Calculations on 3R-molybdenum diselenide with r²SCAN+rVV10 yield a mean force-constant self-term for Mo of 353 N/m and a mean force-constant self-term for Se of 189 N/m. With r²SCAN+U, we obtain for Na3Co(CO3)(PO4) (P21) a mean force-constant self-term for Na of 55 N/m, a mean force-constant self-term for Co of 171 N/m, a mean force-constant self-term for C of 902 N/m, a mean force-constant self-term for P of 1010 N/m and a mean force-constant self-term for O of 353 N/m. Calculations on Ba$_{3}$CoSb$_{2}$O$_{9}$ (P$\bar{3}$m1, no. 164) with r²SCAN+U yield a mean force-constant self-term for Ba of 118 N/m, a mean force-constant self-term for Co of 134 N/m, a mean force-constant self-term for Sb of 531 N/m and a mean force-constant self-term for O of 165 N/m. With r²SCAN+U, we obtain for Ni$_{5}$O$_{8}$ (C2/m, no. 12) a mean force-constant self-term for Ni of 430 N/m and a mean force-constant self-term for O of 262 N/m. Calculations on Ba$_{2}$(C$_{3}$O$_{3}$N$_{3}$)(OCN) (P$\bar{1}$, no. 2) with r²SCAN yield a mean force-constant self-term for Ba of 89 N/m, a mean force-constant self-term for C of 872 N/m, a mean force-constant self-term for O of 389 N/m and a mean force-constant self-term for N of 583 N/m. Calculations on beta-MnO2 (P42/mnm) with r²SCAN+U yield a mean force-constant self-term for Mn of 431 N/m and a mean force-constant self-term for O of 266 N/m. Calculations on AgNiPd$_{2}$O$_{6}$ (C2/m, no. 12) with r²SCAN+U yield a mean force-constant self-term for Ag of 59 N/m, a mean force-constant self-term for Ni of 360 N/m, a mean force-constant self-term for Pd of 591 N/m and a mean force-constant self-term for O of 211 N/m. With r²SCAN, we obtain for AgCd$_{2}$AlO$_{4}$ (I$\bar{4}$2m, no. 121) a mean force-constant self-term for Ag of 43 N/m, a mean force-constant self-term for Cd of 147 N/m, a mean force-constant self-term for Al of 422 N/m and a mean force-constant self-term for O of 207 N/m. Calculations on ordered GeSe$_{1.5}$S$_{0.5}$ (Cm, no. 8) with r²SCAN+rVV10 yield a mean force-constant self-term for Ge of 236 N/m, a mean force-constant self-term for Se of 128 N/m and a mean force-constant self-term for S of 143 N/m. With r²SCAN+rVV10, we obtain for tellurium trioxide (TeO$_{3}$) (C2/m, no. 12) a mean force-constant self-term for Te of 719 N/m and a mean force-constant self-term for O of 257 N/m. With r²SCAN, we obtain for palladium diarsenide (PdAs$_{2}$) (Pa$\bar{3}$, no. 205) a mean force-constant self-term for Pd of 207 N/m and a mean force-constant self-term for As of 174 N/m. With r²SCAN, we obtain for Mg$_{6}$Cu$_{16}$Si$_{7}$ (Fm$\bar{3}$m, no. 225) a mean force-constant self-term for Mg of 68 N/m, a mean force-constant self-term for Cu of 101 N/m and a mean force-constant self-term for Si of 150 N/m. Calculations on LuAu$_{2}$ (I4/mmm, no. 139) with r²SCAN yield a mean force-constant self-term for Lu of 133 N/m and a mean force-constant self-term for Au of 83 N/m. With r²SCAN+rVV10, we obtain for Ag$_{2}$CdGeTe$_{4}$ (I$\bar{4}$, no. 82) a mean force-constant self-term for Ag of 52 N/m, a mean force-constant self-term for Cd of 78 N/m, a mean force-constant self-term for Ge of 152 N/m and a mean force-constant self-term for Te of 110 N/m. Calculations on sodium disulfate (Na$_{2}$S$_{2}$O$_{7}$) (P$\bar{1}$, no. 2) with r²SCAN yield a mean force-constant self-term for Na of 44 N/m, a mean force-constant self-term for S of 1262 N/m and a mean force-constant self-term for O of 388 N/m. With r²SCAN+rVV10, we obtain for RbHoSe2 (R-3m) a mean force-constant self-term for Rb of 38 N/m, a mean force-constant self-term for Ho of 119 N/m and a mean force-constant self-term for Se of 90 N/m.